Relaxed structures from a DFT study of ZrCp(NMe2)3 adsorbed on α-cristobalite SiO2(101) with 4.9 F per nm²

They can include metastable forms and reference structures, such as a clean host or a free molecule. Learned potentials proposed many of the starting structures, and made any amorphous part.

A slab (C11F8H31N3O56Si32Zr), relaxed in r2SCAN+rVV10 with the first 40 atoms held:
142
Lattice="12.8567 0 0 -2.0524 12.6918 0 0 0 32" pbc="T T F"
H 7.08 2.814 5
H 3.353 5.987 5
H -0.375 9.16 5
H 8.755 12.333 5
H 1.73 0.184 5.474
H 10.859 3.357 5.474
H 7.132 6.53 5.474
H 3.405 9.703 5.474
O 5.86 1.102 6.332
O 2.133 4.275 6.332
O 11.262 7.448 6.332
O 7.535 10.621 6.332
Si 6.589 2.542 6.355
Si 2.862 5.715 6.355
Si -0.866 8.888 6.355
Si 8.264 12.061 6.355
Si 2.254 0.294 6.843
O 9.267 0.518 6.773
Si 11.383 3.467 6.843
O 5.539 3.691 6.773
Si 7.656 6.64 6.843
O 1.812 6.864 6.773
Si 3.929 9.813 6.843
O 10.941 10.037 6.773
O 0 2.816 6.898
O 9.129 5.989 6.898
O 5.402 9.162 6.898
O 1.675 12.335 6.898
Si 5.232 0.017 7.345
O 2.383 1.84 7.29
Si 1.505 3.19 7.345
O 11.512 5.013 7.29
Si 10.634 6.363 7.345
O 7.785 8.186 7.29
Si 6.907 9.536 7.345
O 4.058 11.358 7.29
O 7.806 2.577 7.414
O 4.078 5.75 7.414
O 0.351 8.923 7.414
O 9.48 12.096 7.414
Si 9.104 1.719 7.842
Si 5.376 4.891 7.846
Si 1.649 8.065 7.845
Si 10.778 11.238 7.843
O 10.409 2.672 7.867
O 6.68 5.846 7.866
O 2.953 9.02 7.866
O -0.774 12.193 7.866
O 5.265 0.646 8.834
O 1.537 3.819 8.834
O 10.663 6.989 8.835
O 6.937 10.161 8.836
O 8.897 1.124 9.326
O 5.174 4.294 9.331
O 1.45 7.469 9.329
O 10.573 10.642 9.325
Si 4.731 0.347 10.326
O 0.285 2.063 10.296
Si 0.996 3.514 10.323
O 9.393 5.241 10.298
Si 10.114 6.689 10.323
O 5.673 8.419 10.314
Si 6.406 9.859 10.331
O 1.959 11.593 10.315
O 10.999 0.61 10.849
Si 9.524 1.261 10.808
O 3.672 1.483 10.76
Si 5.793 4.428 10.821
O -0.064 4.647 10.76
Si 2.067 7.601 10.818
O 9.051 7.818 10.754
O -0.176 10.124 10.844
Si -1.659 10.758 10.812
O 5.346 10.996 10.765
O 7.265 3.77 10.873
O 3.541 6.947 10.872
Si 12.506 0.963 11.287
O 9.659 2.806 11.254
Si 8.77 4.145 11.301
O 5.932 5.976 11.257
Si 5.047 7.316 11.306
O 2.208 9.149 11.26
Si 1.322 10.489 11.298
O -1.531 12.307 11.262
O 5.954 0.391 11.377
O 2.214 3.556 11.38
O 11.336 6.722 11.377
O 7.626 9.901 11.383
O 8.562 0.458 11.816
Si 3.513 2.704 11.805
O 4.819 3.638 11.832
Si -0.219 5.875 11.799
O 1.09 6.809 11.82
Si 8.917 9.036 11.815
O 10.249 9.932 11.805
Si 5.197 12.224 11.8
F 12.53 1.559 12.744
F 8.794 4.735 12.758
F 5.068 7.895 12.767
F 1.325 11.07 12.76
F 3.294 2.135 13.249
F -0.419 5.317 13.249
F 8.708 8.443 13.245
F 4.984 11.676 13.254
H 8.489 12.335 13.332
H 8.787 1.945 13.998
H 10.853 3.275 14.031
H -1.844 11.784 14.127
C 8.781 11.732 14.178
C 10.102 11.451 14.602
H 0.772 1.272 14.897
H 6.812 11.142 15.04
C 8.869 1.849 15.093
C 10.855 3.171 15.127
C 7.891 11.114 15.087
H 8.411 0.896 15.377
N 10.24 1.929 15.544
H 8.256 2.65 15.533
H 11.889 3.223 15.469
H 10.317 4.041 15.531
C 10.026 10.651 15.767
H 2.032 0.597 15.948
C 1.191 1.307 15.904
H 1.611 2.315 16.041
C 8.662 10.449 16.067
H 10.868 10.276 16.329
Zr 11.171 0.31 16.41
N 0.181 1.026 16.903
H 8.27 9.884 16.899
H 8.857 1.674 18.01
N 10.253 0.129 18.243
C 0.724 1.147 18.24
H 1.561 0.45 18.405
H 1.112 2.161 18.419
C 9.104 0.875 18.71
H 8.218 0.231 18.829
H 9.438 11.22 18.822
H -0.044 0.946 18.986
C 8.556 11.767 19.168
H 7.741 11.038 19.303
H 9.301 1.335 19.69
H 8.795 12.174 20.162

A slab (C11F8H31N3O56Si32Zr), relaxed in r2SCAN+rVV10 with the first 40 atoms held:
142
Lattice="12.8567 0 0 -2.0524 12.6918 0 0 0 32" pbc="T T F"
H 7.08 2.814 5
H 3.353 5.987 5
H -0.375 9.16 5
H 8.755 12.333 5
H 1.73 0.184 5.474
H 10.859 3.357 5.474
H 7.132 6.53 5.474
H 3.405 9.703 5.474
O 5.86 1.102 6.332
O 2.133 4.275 6.332
O 11.262 7.448 6.332
O 7.535 10.621 6.332
Si 6.589 2.542 6.355
Si 2.862 5.715 6.355
Si -0.866 8.888 6.355
Si 8.264 12.061 6.355
Si 2.254 0.294 6.843
O 9.267 0.518 6.773
Si 11.383 3.467 6.843
O 5.539 3.691 6.773
Si 7.656 6.64 6.843
O 1.812 6.864 6.773
Si 3.929 9.813 6.843
O 10.941 10.037 6.773
O 0 2.816 6.898
O 9.129 5.989 6.898
O 5.402 9.162 6.898
O 1.675 12.335 6.898
Si 5.232 0.017 7.345
O 2.383 1.84 7.29
Si 1.505 3.19 7.345
O 11.512 5.013 7.29
Si 10.634 6.363 7.345
O 7.785 8.186 7.29
Si 6.907 9.536 7.345
O 4.058 11.358 7.29
O 7.806 2.577 7.414
O 4.078 5.75 7.414
O 0.351 8.923 7.414
O 9.48 12.096 7.414
Si 9.104 1.718 7.847
Si 5.375 4.892 7.844
Si 1.648 8.065 7.845
Si 10.779 11.237 7.846
O 10.408 2.672 7.866
O 6.68 5.845 7.866
O 2.953 9.018 7.866
O -0.774 12.193 7.865
O 5.26 0.647 8.832
O 1.533 3.811 8.838
O 10.671 7.002 8.829
O 6.945 10.16 8.834
O 8.9 1.128 9.333
O 5.161 4.303 9.329
O 1.441 7.472 9.33
O 10.581 10.646 9.333
Si 4.697 0.373 10.318
O 0.233 2.11 10.336
Si 0.978 3.543 10.328
O 9.373 5.274 10.279
Si 10.105 6.715 10.312
O 5.612 8.459 10.303
Si 6.37 9.886 10.315
O 1.894 11.633 10.311
O 3.658 1.535 10.727
O -0.063 4.706 10.732
O 9.056 7.868 10.723
O 5.333 11.057 10.703
Si 9.5 1.28 10.829
Si 5.777 4.459 10.816
Si 2.044 7.627 10.822
Si -1.682 10.798 10.83
O 10.972 0.624 10.902
O 7.25 3.807 10.861
O 3.511 6.959 10.895
O -0.21 10.14 10.915
O 9.638 2.836 11.242
O 5.919 6.013 11.234
O 2.196 9.182 11.233
Si 12.479 0.995 11.325
Si 8.756 4.179 11.288
Si 5.02 7.343 11.301
Si 1.303 10.517 11.311
O -1.54 12.35 11.252
O 5.908 0.406 11.382
O 2.191 3.583 11.393
O 11.309 6.748 11.386
O 7.572 9.902 11.392
O 8.518 0.494 11.832
Si 3.501 2.737 11.794
O 4.798 3.685 11.832
Si -0.238 5.908 11.797
O 1.056 6.863 11.835
Si 8.888 9.066 11.794
O 10.182 10.021 11.83
Si 5.163 12.247 11.783
F 8.793 4.795 12.733
F 12.514 1.558 12.792
F 5.058 7.916 12.766
F 1.367 11.089 12.775
F 3.305 2.139 13.231
H 7.1 2.377 13.164
F -0.44 5.317 13.233
F 8.699 8.461 13.227
F 4.931 11.611 13.195
H 7.792 11.34 13.756
H 9.488 2.377 14.003
C 6.791 2.384 14.224
H 5.817 1.899 14.28
H 6.656 3.445 14.497
H 6.372 9.419 14.512
H 2.762 12.678 14.723
C 7.908 11.603 14.822
H 8.057 12.686 14.871
C 9.026 2.446 15.002
N 7.761 1.733 15.068
H 8.894 3.517 15.217
H 8.835 11.128 15.178
C 6.595 9.755 15.537
H 3.693 10.293 15.467
N 6.762 11.187 15.607
H 9.74 2.048 15.726
C 3.118 12.422 15.709
H 7.511 9.232 15.849
C 3.597 11.157 16.105
H 5.784 9.423 16.185
Zr 7.681 0.064 16.328
C 5.236 0.596 16.827
H 4.949 1.637 16.841
C 3.959 11.234 17.471
N 8.925 0.696 17.846
C 3.699 12.552 17.92
H 7.844 2.497 17.958
H 8.127 11.726 18.026
H 4.376 10.436 18.068
C 8.635 1.959 18.492
H 9.52 2.614 18.509
C 7.914 12.664 18.539
H 10.896 0.559 18.584
H 5.931 0.238 18.916
H 8.308 1.828 19.536
H 7.634 12.431 19.579

The free adsorbate (C11H23N3Zr), relaxed in r2SCAN+rVV10:
38
C11H23N3Zr
Zr -0.076 -0.295 0.031
C 0.747 -2.631 0.634
C -0.133 -2.845 -0.455
C -1.435 -2.502 -0.038
C -1.367 -2.072 1.307
C -0.016 -2.157 1.725
H 1.816 -2.791 0.628
H 0.139 -3.203 -1.436
H -2.323 -2.542 -0.65
H -2.194 -1.728 1.911
H 0.363 -1.895 2.702
C 2.155 1.247 -1.336
N 1.588 -0.086 -1.206
C 2.369 -1.018 -1.987
H 3.219 1.256 -1.052
H 2.096 1.616 -2.372
H 1.638 1.961 -0.692
H 3.426 -1.018 -1.673
H 2.358 -0.76 -3.056
H 1.992 -2.034 -1.888
C -0.521 2.069 2.118
N 0.348 1.098 1.495
C 1.612 0.99 2.191
H -0.756 1.805 3.161
H -0.055 3.066 2.14
H -1.46 2.145 1.567
H 2.153 1.949 2.195
H 1.485 0.685 3.242
H 2.262 0.254 1.705
C -1.5 1.715 -1.651
N -1.759 0.578 -0.787
C -3.175 0.311 -0.715
H -1.992 2.625 -1.276
H -1.865 1.541 -2.675
H -0.429 1.926 -1.72
H -3.727 1.195 -0.36
H -3.594 0.051 -1.7
H -3.389 -0.507 -0.029
